DFT results

According to r²SCAN, cubic YPt2 (space group Fd-3m) has a shear modulus G of 80.5 GPa, a modulus of elasticity of 210 GPa, a Poisson's ratio ν of 0.30, a density of 14.2 g/cm³, a bulk modulus B of 179 GPa and a universal elastic anisotropy index of 0.26. At the r²SCAN level, orthorhombic ErPdSn (space group Pnma) shows a Sn 5p orbital occupancy per atom of 3.0 and a DOS-weighted average of E − E_F over occupied Sn 5p states of -2.75 eV. At the r²SCAN level, CaRh4B4 (space group P42/n) shows an optical absorption per unit volume of a small spherical particle in water between 400 and 700 nm of 13 μm²/μm³ and an optical absorption per unit volume of a small spherical particle in water between 700 and 1350 nm of 4.5 μm²/μm³. According to r²SCAN, trigonal NaSrYH6 (space group P3) has an incompressibility of 41 GPa. At the r²SCAN+rVV10 shifted to the HSE06 gap level, trigonal W2MoSe2S4 (space group P3m1) shows an ordinary-ray index of refraction at a wavelength of 589 nm of 4.63 and a n (E ∥ c, λ = 589 nm) of 3.11. According to r²SCAN+rVV10, hexagonal KSnP (space group P63mc) has an energy spacing of the two uppermost valence bands of 0.75 eV. According to r²SCAN, orthorhombic Y4MgAg3 (space group Pmmm) has an Y 4d orbital occupancy per atom of 2.2, a DOS-weighted average of E − E_F over occupied Y 4d states of -1.62 eV, an Ag 4d orbital occupancy per atom of 9.7 and a DOS-weighted average of E − E_F over occupied Ag 4d states of -5.14 eV. At the r²SCAN level, orthorhombic La2Pd4Pt3 (space group Fmmm) shows a calculated band gap with SOC of 0.00 eV. According to r²SCAN, monoclinic Hf3CoIn (space group P21/m) has an ε_2^inter(3 eV) of 17 and an ε_2^inter(5 eV) of 8.8. According to r²SCAN, orthorhombic Ba2Pd3As3 (space group Immm) has a reflectivity (450 nm) of 38 %, a reflectivity (550 nm) of 41 %, a reflectivity (633 nm) of 41 % and a reflectivity (650 nm) of 42 %. According to r²SCAN, orthorhombic Ca3MnP3 (space group Imm2) (remark: metallic, and in good metals electrons carry most of the heat) has a K/μ of 2.06, a compressional wave velocity of 5.89 km/s, a v_t of 3.20 km/s, an average acoustic velocity of 3.57 km/s, a Debye temperature T_D of 373 K and a minimum lattice thermal conductivity κ_min of 0.84 W m-1 K-1. According to r²SCAN, Zr3Pd2 (space group P4/mbm) (remark: elastically unstable) has a density of 8.16 g/cm³.